DFT results

dimerized Si(100) (2×1) with a monolayer of F, one on each dimer atom, surface Si atom (bonded to F and 2 Si, and to F of the adsorbate; 1.5 Å below the adsorbate-free surface's top heavy atom) beside reacted ClF3 (split into Cl (on Si) and 3 × F (on Si)), surface coverage 0.85 nm⁻² by r²SCAN on r²SCAN+rVV10 geometries (remark: other products may be lower) => atoms-in-molecules (AIM) charge on Si in the ground state 1.56 e, Bader atomic charge q(Si) in the core-hole final state, hole charge counted 0.93 e
cubic yttrium oxide, (F<sub>O</sub> + Si<sub>Y</sub>) complex, charge -2, on the Y site with 6 O at 2.25 to 2.33 Å, atom: Si with 2 O at 1.77 to 1.79 Å, part of the defect by r2SCAN meta-GGA => QTAIM atomic charge of Si in the ground state 0.54 e
ordered Hf<sub>0.5</sub>Zr<sub>0.5</sub>O<sub>2</sub> (Pc), (La<sub>Zr</sub> + Si<sub>Hf</sub>) complex, polar orthorhombic phase, Hf and Zr in alternate (001) planes, charge -1, atom: Si with 4 O at 1.65 to 1.70 Å, part of the defect by r2SCAN meta-GGA => QTAIM atomic charge of Si in the ground state 3.18 e
bare CoSi2(111), ending in a Si-Co-Si trilayer, surface Si atom (bonded to 3 Co and 3 Si, and to Si of the adsorbate; level with the adsorbate-free surface's top heavy atom) beside intact adsorbed SiI4, coverage 0.91 per nm² by r²SCAN on r²SCAN+rVV10 geometries (remark: at best metastable, as a reacted form is lower) => atoms-in-molecules (AIM) charge on Si in the ground state 0.49 e, Bader atomic charge q(Si) in the core-hole final state, hole charge counted -0.58 e